formula & case & theory & remark & result \\
\hline
H-terminated Si(001)-(2×1) except at the reaction site & reaction SiH3CH3(g) → SiH3* + CH3* (dissociative adsorption; SiH3 goes to the Ge atom and CH3 to the Si atom) at the two atoms of one dimer (bare Si and bare Ge), surface supercell of 2.36 nm² & transition-state theory on HSE06-D3(BJ)//r2SCAN+rVV10 & r2SCAN+rVV10 missed its lab check on barriers & log10 k (s⁻¹) for barrier crossing from the adsorbed state, 800 °C 5.6; log10 k (s⁻¹) for barrier crossing from the adsorbed state, 1000 °C 6.6 \\
clean Si(001)-2×1 & reaction AsH3(g) → AsH2* + H* (dissociative adsorption) at neighbouring atoms of two dimers in one row (bare Si and bare Si), 2.36 nm² cell & transition-state theory on RPBE//r2SCAN+rVV10 & r2SCAN+rVV10 missed its lab check on barriers; a state with two lone dangling bonds may have a lower, spin-polarized form & log10 k (s⁻¹) for barrier crossing from the adsorbed state, 400 °C 11.0; log10 k (s⁻¹) for barrier crossing from the adsorbed state, 600 °C 11.3; log10 k (s⁻¹) for barrier crossing from the adsorbed state, 800 °C 11.5; log10 k (s⁻¹) for barrier crossing from the adsorbed state, 1000 °C 11.7 \\